Computed values

When La4ZnIn in C2/m is calculated with r2SCAN meta-GGA, the zinc site moment is -0.09 Bohr magnetons and the indium site moment is -0.04 Bohr magnetons.

We ran r²SCAN+rVV10 on Rb2PaCl6 in P-3m1 and found that its protactinium site moment is 0.92 Bohr magnetons.

We ran r²SCAN+rVV10 on C14H16MnN2O6 in P21/c and found that its manganese site moment is 4.20 Bohr magnetons.

When Y2ScSb2 in P4/mbm is calculated with r²SCAN+rVV10, the yttrium site moment is 0.13 Bohr magnetons, the scandium site moment is 0.23 Bohr magnetons and the antimony site moment is -0.03 Bohr magnetons.

We ran r2SCAN meta-GGA on Ti2MnPt in P4/mmm and found that its titanium site moment is -0.83 Bohr magnetons, its manganese site moment is 2.98 Bohr magnetons and its platinum site moment is 0.07 Bohr magnetons.

We ran r2SCAN meta-GGA on Sr4IrBi in C2/c and found that its iridium site moment is 0.06 Bohr magnetons.

We ran r2SCAN meta-GGA on CrRh6Pd in P4/mmm and found that its chromium site moment is 2.58 Bohr magnetons and its palladium site moment is -0.25 Bohr magnetons.

When U2Ru2Sn in P4/mbm is calculated with r2SCAN meta-GGA, the uranium site moment is 1.64 Bohr magnetons and the ruthenium site moment is -0.39 Bohr magnetons.

We ran r2SCAN meta-GGA on half-Heusler MnNiAs and found that its manganese site moment is 3.74 Bohr magnetons, its nickel site moment is 0.20 Bohr magnetons and its arsenic site moment is -0.07 Bohr magnetons.

We ran r2SCAN meta-GGA on MnPd2Pt5 in I4/mmm and found that its manganese site moment is 4.07 Bohr magnetons and its palladium site moment is 0.16 Bohr magnetons.

When AgCrPuO6 in P-31c is calculated with r²SCAN+U, the silver site moment is -0.32 Bohr magnetons, the chromium site moment is 2.02 Bohr magnetons, the plutonium site moment is 1.74 Bohr magnetons and the oxygen site moment is -0.20 Bohr magnetons.

When Ti3PdO in Pm-3m is calculated with r2SCAN meta-GGA, the titanium site moment is 0.21 Bohr magnetons.

We ran r²SCAN+U on Cs2Pu3RuO12 in P-1 and found that its ruthenium site moment is 1.43 Bohr magnetons.

We ran r²SCAN+rVV10 on NiTa4Te4 in Pbam and found that its nickel site moment is 0.13 Bohr magnetons.

We ran r2SCAN meta-GGA on PdPt2 in I4/mmm and found that its palladium site moment is 0.36 Bohr magnetons and its platinum site moment is 0.36 Bohr magnetons.

When Y2HfCo9 in R-3m is calculated with r2SCAN meta-GGA, the yttrium site moment is -0.28 Bohr magnetons and the hafnium site moment is -0.39 Bohr magnetons.

When ScTaVO6 in P42nm is calculated with r²SCAN+U, the vanadium site moment is 0.82 Bohr magnetons.

When InCr2Te4 in Fd-3m is calculated with r²SCAN+rVV10, the indium site moment is 0.05 Bohr magnetons, the chromium site moment is 3.43 Bohr magnetons and the tellurium site moment is -0.13 Bohr magnetons.

We ran r2SCAN meta-GGA on FeNi3Pt in P-1 and found that its iron site moment is 3.15 Bohr magnetons and its platinum site moment is 0.38 Bohr magnetons.

We ran r²SCAN+rVV10 on C28H32Cl2MnN8O2 in P-1 and found that its manganese site moment is 4.27 Bohr magnetons.

When MnFeS2 in P-4m2 is calculated with r²SCAN+rVV10, the manganese site moment is 3.80 Bohr magnetons and the iron site moment is -2.97 Bohr magnetons.

We ran r²SCAN+rVV10 on Ba6Ga2NF in Fm-3m and found that its gallium site moment is 0.38 Bohr magnetons.

When GdPuSe2 in R-3m is calculated with r²SCAN+rVV10, the gadolinium site moment is 7.03 Bohr magnetons and the plutonium site moment is -5.15 Bohr magnetons.

We ran r²SCAN+U on Sr3Mn2TcO9 in P-3m1 and found that its manganese site moment is 3.20 Bohr magnetons and its technetium site moment is -0.79 Bohr magnetons.